DFT results

With HISS, we obtain for a regular Si-Si bond with 2 added Cl atoms near the nitrided SiO2/Si(001) interface (located in Si, interface 1 at a distance of 1.2 Å) (remark: one site in one model; the passivant doesn't stay bonded at the defect; not checked against measurements) a binding energy (positive if bound) relative to 2 free Cl atoms (Fermi level at the CBM of Si) of 3.28 eV.